Computed values

BaCd2Sb2 (space group P-3m1) by PET-OMat-S (machine-learned potential) -> formation energy -0.53 eV/atom
tetragonal CdO (cadmium monoxide) (space group P42/mnm, #136) by HSEsol -> theoretical E_gap 1.02 eV; vs experiment: CdO (Fm-3m): optical gap = 2.3 eV
hexagonal MoSiC2 (space group P63mc, #186) by rev-vdW-DF2 (remark: doubtful: it includes the strain energy of another functional's geometry) -> formation energy 0.23 eV/atom
trigonal TiSSe (space group P3m1, #156), two-dimensional (2D) nanosheet, 5 monolayers by PBE+D3(BJ) (remark: doubtful) -> vacuum work function 5.51 eV
(110) cubic aluminium nitride surface (space group F-43m, #216), t_film = 7.7 Å by DFT (PBE) (remark: doubtful: it includes the strain energy of another functional's geometry) -> surface energy 2.30 J/m2
NiGe (nickel monogermanide), (001)-oriented film, ~12 Å thick by DFT (PBEsol) -> D(E) averaged from about 0.2 eV below to about 0.2 eV above EF 0.458 states/eV per atom
hexagonal MoZrS4 (space group P-6m2, #187) by rev-vdW-DF2 -> D(E) averaged from about 0.4 eV below to about 0.4 eV above EF 0.190 states/eV per atom
layered α-lithium aluminium oxide, neutral V(Al), 28-atom supercell by DFT (PBEsol) -> total magnetic moment per cell 3 Bohr magnetons, largest local spin magnetic moment μ_spin 0.335 Bohr magnetons